Crystal; Space group; System; Functional; Result
Ge1 S2 Sc3; P-3m1; -; r2SCAN meta-GGA; near-Fermi-level density of states (DOS, window half-width ≈ 0.4 eV) 0.386 states/eV per atom
Ga4 Ir1 Zn1; I4/mcm; neutral vacancy on the Zn sublattice, 24 atoms per supercell; vdW-DF; near-Fermi-level density of states (DOS, window half-width ≈ 0.4 eV) 0.406 states/eV per atom
Ge1 Si1 Sr1 Zn2; I4mm; neutral vacancy on the Sr sublattice, 25 atoms per supercell; rev-vdW-DF2; near-Fermi-level density of states (DOS, window half-width ≈ 0.4 eV) 0.230 states/eV per atom
Y2Pd6B; Fm-3m; -; optB86b-vdW; near-Fermi-level density of states (DOS, window half-width ≈ 0.4 eV) 0.413 states/eV per atom
C3 Nb5 Ta1; R3; -; vdW-DF2; near-Fermi-level density of states (DOS, window half-width ≈ 0.4 eV) 0.461 states/eV per atom
Al3 Co1 Ir2; P4/mmm; -; BLYP; "near-Fermi-level density of states (DOS, window half-width ≈ 0.4 eV) 0.287 states/eV per atom; spin polarization near E_F 8.02 %; maximum local spin moment 0.323 μB"
B6 K1; Pm-3m; -; MS2; near-Fermi-level density of states (DOS, window half-width ≈ 0.4 eV) 0.173 states/eV per atom
Zr3Co2Sn3; P-62m; -; TM; near-Fermi-level density of states (DOS, window half-width ≈ 0.4 eV) 0.681 states/eV per atom
Au4 Pd3; Immm; neutral vacancy on the Pd sublattice (next to 9 Au and 3 Pd), 35 atoms per supercell; r2SCAN+SOC; near-Fermi-level density of states (DOS, window half-width ≈ 0.4 eV) 0.616 states/eV per atom
Mn1 V3 Zr2; R-3m; Zr-site Hf, on 1 of 8 sublattice sites; AM05; near-Fermi-level density of states (DOS, window half-width ≈ 0.4 eV) 1.112 states/eV per atom
Sc3AlO; Pmmm; -; DFT (PBEsol); "near-Fermi-level density of states (DOS, window half-width ≈ 0.4 eV) 0.599 states/eV per atom; G_VRH 51.38 GPa; E_Hill 131.1 GPa; Poisson's ratio ν_H in the Hill approximation 0.276; aggregate compressional wave velocity V_P 6.854 km/s; v_t (polycrystal) 3.813 km/s"
Hf1 Si1 W1; Pnma; neutral vacancy on the Hf sublattice, 24 atoms per supercell; r2SCAN+SOC; near-Fermi-level density of states (DOS, window half-width ≈ 0.4 eV) 0.298 states/eV per atom